Calculated properties

Cs2CuSbBr6 (space group Fm-3m) (temperature: 300, carriers: electrons, doping: 19) was studied in r²SCAN, where its effective polar-optical-phonon (POP) energy equals 16 meV and its longitudinal elastic modulus (AMSET input) equals 43 GPa.